Calculated properties

Formula; Case; Method; Remark; Result
non-crystalline SiO2 with 4.1 surface OH groups per square nanometer; "RuO4 adsorbed on a full inhibitor layer of butyltrihydroxysilane (bound by Si(nBu)(OH)3 + H* → SiC4H11O2* + H2O; 2.8 per nm²), less one molecule per cell,, 1.45 nm² supercell"; r2SCAN+rVV10; "one patch of a glass that a learned potential made; the slab has a lower form"; "d_min(O_molecule–H_surface) 1.98 Å; height of the precursor Ru atom above the topmost heavy atom of the undisturbed layer -2.6 Å; q_Bader of the adsorbed molecule -0.05 e"
non-crystalline Al2O3 with 7.2 surface OH groups per square nanometer; "MoO2Cl2 adsorbed on a full inhibitor layer of iodoethane (bound by EtI + H* → C2H5* + HI; 4.5 per nm²), less one molecule per cell,, 1.11 nm² supercell"; r2SCAN+rVV10; "one patch of a glass that a learned potential made; the slab has a lower form"; "d_min(O_molecule–H_surface) 1.92 Å; d_min(Mo_molecule–O_surface) 2.25 Å; height of the precursor Mo atom above the topmost heavy atom of the undisturbed layer -0.5 Å; q_Bader of the adsorbed molecule -0.19 e"
amorphous Si3N4 surface with 4.3 NH2 nm⁻² and 4.3 NH nm⁻²; "Mo(CO)6 adsorbed on a full inhibitor layer of benzotriazole (bound by benzotriazole + NH2* → C6H4N3* + NH3; 3.4 per nm²), less one molecule per cell,, 1.16 nm² supercell"; r2SCAN+rVV10; "one patch of a glass that a learned potential made; the slab has a lower form"; "d_min(O_molecule–H_surface) 2.44 Å; height of the precursor Mo atom above the topmost heavy atom of the undisturbed layer -0.7 Å; q_Bader of the adsorbed molecule -0.05 e"
TiN(111), with a full layer of NH in the places of the next N; MoO2Cl2 adsorbed, 0.93 nm² cell; r2SCAN+rVV10; "crowded by its periodic images; the adsorbed molecule is an ion"; "d_min(O_molecule–H_surface) 2.18 Å; d_min(Cl_molecule–H_surface) 2.59 Å; q_Bader of the adsorbed molecule -0.63 e"